We ran DFT-r2SCAN on simple cubic Bi (space group Pm-3m) (remark: doubtful) and found that its mean Fermi velocity is 17.14 10⁵ m/s. We ran WC on MgAl (space group Fd$\bar{3}$m) and found that its mean Fermi velocity is 9.980 10⁵ m/s. We ran r²SCAN+rVV10 on SnCuO$_2$ (space group P4mm) and found that its mean Fermi velocity is 4.150 10⁵ m/s. We ran DFT-PBE on AgAl (space group R$\bar{3}$m) (remark: doubtful) and found that its mean Fermi velocity is 8.521 10⁵ m/s. We ran DFT-PBEsol on L11 NiCu (space group R-3m) (-2.4% biaxial strain in the (0001) plane) and found that its mean Fermi velocity is 3.769 10⁵ m/s, its energy relative to the unstrained cell is 18.90 meV/atom and its mean in-plane stress, positive in tension is -11.27 GPa. When ordered Sn$_{0.5}$Ge$_{0.5}$ (space group P6$_3$/mmc) is calculated with DFT-PBEsol (remark: doubtful), the mean Fermi velocity is 9.600 10⁵ m/s. When PdBi (space group P6$_3$/mmc) is calculated with DFT-PBE (remark: doubtful), the mean Fermi velocity is 8.292 10⁵ m/s. When CoAgCu (space group Imm2) (at 1.5 GPa) is calculated with DFT-PBEsol, the mean Fermi velocity is 2.239 10⁵ m/s, the spin polarisation near the Fermi level is -76.25 % and the largest spin moment on one atom is 1.565 μB. When rock-salt CdTe ((001) in-plane biaxial strain of +0.5%) is calculated with DFT-r2SCAN, the mean Fermi velocity is 4.530 10⁵ m/s, the energy relative to the unstrained cell is 0.424 meV/atom and the mean in-plane stress, positive in tension is 0.499 GPa. When ZrCl (space group F$\bar{4}$3m) is calculated with DFT-r2SCAN (remark: doubtful), the mean Fermi velocity is 3.296 10⁵ m/s. We ran r²SCAN+D3(BJ) on MoN (space group C2/m) and found that its mean Fermi velocity is 4.628 10⁵ m/s and its energy relative to the P63/mmc structure is 269.7 meV/atom. When BaPtSb (space group P$\bar{6}$m2) is calculated with TPSS (remark: doubtful), the mean Fermi velocity is 4.399 10⁵ m/s.